monoclinic ZnAg2GeS3Se (Cm, no. 8); HSE12s; cell volume per atom 22.6 Å³ per atom
cubic ZrCu$_{2}$Ga (Fm$\bar{3}$m, cubic); PBEsol; heat of formation -0.34 eV atom⁻¹
trigonal Ca$_{3}$NbSn$_{2}$O$_{9}$ (P$\bar{3}$m1, trigonal); PBEsol+DMFT; largest paramagnetic-state d-shell local moment at long times 0.837 μ_B; maximum instantaneous local moment of a d shell 1.485 μ_B
trigonal InSnTe$_{3}$ (P$\bar{3}$1m, trigonal); HSE06+D3(BJ); elastic constant C$_{44}$ 7.38 GPa; highest Gamma-point phonon wavenumber of the calculated cell 217.7 cm^-1; ν (Hill average) 0.318